## ScSr₂SbO₆ (space group C2/m)
r2SCAN results
electron DOS effective mass: 0.61 m_0
conduction band effective density of states Nc at 300 K: 1.2e+19 cm^-3
ΔE to next CB: 1.21 eV
effective hole mass: 1.9 m_0
DOS effective mass m*_DOS (holes): 5.1 m_0
Nv at 300 K: 2.9e+20 cm^-3